The Gd(Y) defect in tetragonal yttrium disilicide (sublattice concentration 1/10) was studied in hybrid DFT (HSE06), where its electronic density of states near the Fermi level (within about 0.4 eV) equals 0.364 states/eV per atom, its spin polarisation near the Fermi level equals 0.04 %, its net spin magnetisation per cell equals 7.073 μ_B and its largest atomic spin magnetic moment equals 7.120 μ_B.

The Pb(Ti) defect in FeB-type titanium monoboride (25% Pb-doped) was studied in WC, where its electronic density of states near the Fermi level (within about 0.4 eV) equals 0.374 states/eV per atom.

Within r²SCAN+SOC, Ag3In3Ni4 (space group P-3m1) is found to have an electronic density of states near the Fermi level (within about 0.4 eV) of 0.555 states/eV per atom.

Within AM05, AlLaYZn (space group F-43m) is found to have an electronic density of states near the Fermi level (within about 0.4 eV) of 0.788 states/eV per atom.

AuCa3Ge2Sn3 (space group P31m) was studied in AM05, where its electronic density of states near the Fermi level (within about 0.4 eV) equals 0.406 states/eV per atom.

Within DFT (PBEsol), the Cd(Ag) defect (site 4 of 5) in Ag5Al3 (space group R3m) (sublattice concentration 1/20) (remark: doubtful) is found to have an electronic density of states near the Fermi level (within about 0.4 eV) of 0.275 states/eV per atom.

The Zn(Si)^0 defect in AlCaSiZn2 (space group I-4m2) (25-atom supercell) was studied in hybrid DFT (HSE06), where its electronic density of states near the Fermi level (within about 0.4 eV) equals 0.211 states/eV per atom.

Within DFT (PBEsol), AlAsIn2N2 (space group Imm2) is found to have an electronic density of states near the Fermi level (within about 0.4 eV) of 0.046 states/eV per atom.